First-principles data

Pd4LaSr2Ge4 in Immm, orthorhombic by r²SCAN -> shear modulus 33.5 GPa, Young's modulus 88.9 GPa, Poisson ratio 0.33, density 7.17 g/cm³, hydrostatic bulk modulus 84.1 GPa, universal anisotropy index 0.13
KInSe2 in C2/c by r²SCAN+rVV10 -> shear modulus 8.4 GPa, Young's modulus 22.6 GPa, Poisson ratio 0.34, density 4.14 g/cm³, hydrostatic bulk modulus 21.5 GPa, universal anisotropy index 3.1
BaCu2Zn in R-3m by r²SCAN -> shear modulus 18.8 GPa, Young's modulus 50.3 GPa, Poisson ratio 0.34, density 6.14 g/cm³, hydrostatic bulk modulus 50.7 GPa, universal anisotropy index 2.8
Pt5Ni6 in P1, triclinic by r²SCAN -> shear modulus 86.6 GPa, Young's modulus 229 GPa, Poisson ratio 0.32, density 15.4 g/cm³, hydrostatic bulk modulus 215 GPa, universal anisotropy index 0.50